- missing O atom near the interface of amorphous ZrO$_2$ with amorphous Al$_2$O$_3$, d = 4.2 Å from interface 2 into a-Al$_2$O$_3$, local coordination 3 × Al: HSE06 hybrid DFT (remark: one site in one model; one charge is only metastable; includes a wider rearrangement of the stack; a lower structure may be missing; this method missed its lab check; includes rebonding) vertical level above valence band of amorphous ZrO2 (charge +1 to +2) 1.61 eV, relaxation energy after the vertical transition (charge +1 to +2) 3.68 eV, mass-weighted displacement ΔQ between the charge states (+2/+1) 15.7 amu^½ Å